DFT results

crystal & space group & case & method & remark & result \\
\hline
SbGaS₂Te & Cc & tellurium-site iodine, 1 of 6 replaced & HSE12 & doubtful & calculated widest gap near the Fermi level 1.294 eV; calculated gap between filled and empty levels 1.294 eV \\
CaLa₂Ir & R3m & lanthanum-site yttrium (site 1 of 2), 1 of 14 replaced & PBEsol & - & lattice constant a 4.148 Å; lattice constant c 28.42 Å; mean distance from the doped site to its 3 nearest neighbours 2.775 Å; change in volume per atom -0.834 % \\
ZrIrNiAl & F-43m & (110) surface, 6.6 Å film & BEEF-vdW & - & work function 4.2 eV \\
AgCuAl₂Te₄(100) & I4̄2m & 9.1 Å slab & PBEsol & - & calculated smallest direct gap 0.649 eV \\
MgPd₆Ga₈ & R3̄ & - & PBEsol & - & elastic constant C33 249.5 GPa; elastic constant C44 33.48 GPa; Poisson's ratio (Hill average) 0.341; longitudinal speed of sound in a polycrystal 4.668 km/s; transverse speed of sound in a polycrystal 2.295 km/s; elastic Debye temperature 303.4 K \\
Sc₆Au₅Ag & - & slab model of the (010) surface, film thickness ~7 Å, {110}-oriented with respect to the parent cubic axes, Cu in place of the outermost Au & PBEsol & - & work function 3.4 eV \\
Mg₂Cu₂HfSiO₈ & C2/m & - & SOGGA & doubtful: it includes the strain energy of another functional's geometry & energy of mixing from MgCuHfO4 and MgCuSiO4 in the Imma structure 36.00 meV/atom \\
MgAg₂Sn & P4/mmm & tin-site lead, 1 of 8 replaced & rVV10 & - & density of states within about 0.4 eV of the Fermi level 0.308 states/eV per atom \\
MgNi₂Al(110) & Fm3̄m & 6.2 Å slab & HISS & - & calculated band gap 0.0 eV \\
V₈W(101) & I4/mmm & 11.3 Å slab & HSEsol & doubtful: it includes the strain energy of another functional's geometry & surface energy 3.0 J/m² \\
TaSiC2 & P-4m2 & neutral C-on-Si antisite, 32-atom cell, from the pure elements & PET-MAD-S 1.6 (machine-learned potential) & - & formation energy 4.7 eV \\
TlAsTe₂(112̄0) & R3m & 6.2 Å slab & HSE06 & - & calculated smallest direct gap 1.147 eV \\
Zn₄Sb₃PI₄ & Cm & - & rev-vdW-DF2 & - & volume 32 Å³ per atom \\
MgSc₃O & Pm3̄m & neutral magnesium antisite on the scandium site, 40-site supercell, all Δμ = 0 relative to the elemental phases & vdW-DF-cx & doubtful: it includes the strain energy of another functional's geometry & formation energy 1.0 eV \\
HfZrO & P3m1 & neutral zirconium antisite on the hafnium site, 27-site supercell, all Δμ = 0 relative to the elemental phases & MACE-MPA-0 (machine-learned potential) & - & formation energy 0.0 eV \\
Ti₂Sn₃Se₁₀ & P1̄ & selenium-site iodine (site 2 of 5), 1 of 20 replaced & HSE06+D3(BJ) & doubtful: it includes the strain energy of another functional's geometry & substitution energy -0.7 eV \\